Simulation summary

According to r2SCAN meta-GGA, a substitutional B impurity at the Al site next to a substitutional Hf impurity at the Al site in wurtzite AlN (charge state +1) has an atoms-in-molecules (AIM) charge of one nitrogen atom 1.0 Å from the defect's center of -2.12 e, an atoms-in-molecules (AIM) charge of one nitrogen atom 2.2 Å from the defect's center of -2.32 e, an atoms-in-molecules (AIM) charge of one nitrogen atom 2.3 Å from the defect's center of -2.32 e, a mean Bader charge on 2 N atoms at 2.6 Å from the defect centre of -2.18 e, an atoms-in-molecules (AIM) charge of one aluminum atom 2.6 Å from the defect's center of 2.39 e and an atoms-in-molecules (AIM) charge of one nitrogen atom 3.0 Å from the defect's center of -2.32 e.